Calculated properties

According to PBEsol (partly with r2SCAN force constants) + T-matrix and Boltzmann transport, zirconium substituting for indium in zinc-blende InAs [F-43m] (q = +1, defect density 1×10²⁰ cm⁻³, without phonon-carrier scattering) (remark: the same calculation in r2SCAN missed its lab check on dopants that give free carriers; the defect's scattering is probably a little low; the host's gap nearly or wholly closes in this functional) has a lattice thermal conductivity at 300 K (free paths limited by boundaries to 20 nm) of 2.54 W/(m K), a lattice thermal conductivity at 300 K (free paths limited by boundaries to 100 nm) of 4.71 W/(m K) and a lattice thermal conductivity at 300 K (free paths limited by boundaries to 1000 nm) of 8.12 W/(m K).
At the detailed balance with unit sticking on r2SCAN+rVV10//rev-vdW-DF2 level, a HI adsorbate on γ-phase TiAl(110) with Al termination (remark: the same calculation in rev-vdW-DF2 missed its lab check on binding energies; the slab's lower magnetic state isn't used) shows a log10 of the desorption rate constant in s⁻¹ (200 °C) of 12.0, a log10 of the desorption rate constant in s⁻¹ (300 °C) of 12.3 and a log10 of the desorption rate constant in s⁻¹ (400 °C) of 12.6.
According to rev-vdW-DF2, the band of the Hf-O stretch of OH bonded to Hf (the 3rd highest in wavenumber of 3 such; 2 modes per cell) at the reacting site before the step Hf-O-H* + HfCl4 → Hf-O-HfCl3* + HCl (earlier: HfCl4 binds at O-H and loses Cl as HCl, then H2O replaces the grafted group's Cl with OH, releasing HCl (three times)) on Q³ α-cristobalite SiO2(101) surface (4.9 SiOH nm⁻²) (cell covering 1.6 square nanometres) (remark: such values missed their lab check in r2SCAN+rVV10) has a harmonic wavenumber (intensity-weighted mean) of 531 cm-1.
At the HSE06//r2SCAN+rVV10 level, Ni/GaN(10-10) (single adatom, bare surface) (remark: the same calculation in r2SCAN+rVV10 missed its lab check on barriers; functionals disagree on its spin) shows a hopping diffusion barrier in the second easiest direction of 1.345 eV.